[DFT (PBEsol)] LiThNSe (R-3m): ΔHf = -1.71 eV atom⁻¹
[SCAN] Hg2Ga2O5 (R3m) (remark: doubtful: it includes the strain energy of another functional's geometry): ΔHf = -1.11 eV atom⁻¹
[OFR2] MgAgInGa (Cm): ΔHf = -0.08 eV atom⁻¹
[r2SCAN meta-GGA] Re2CoSn3 (Cmmm): ΔHf = 0.31 eV atom⁻¹
[SCAN+rVV10] Mg3Cd2ZnTe6 (P-4m2) (remark: doubtful: it includes the strain energy of another functional's geometry): ΔHf = -0.69 eV atom⁻¹
[MACE-MPA-0+D3(BJ) (machine-learned potential)] Ba2ZnO3 (Pnma): ΔHf = -2.37 eV atom⁻¹
[MACE-MPA-0 (machine-learned potential)] AuBiOTe (P4/nmm): ΔHf = -0.60 eV atom⁻¹
[PBEsol+D3] KSnSb (P3m1): ΔHf = -0.32 eV atom⁻¹